RPBE at r2SCAN's lattice predicts that a nearest-neighbor Si_Hf–Sc_Hf pair in ferroelectric orthorhombic HfO2 (C1-symmetric defect with net charge -2) has a mean distance from Si to 3 O neighbours (for the defect's Si) of 1.712 Å.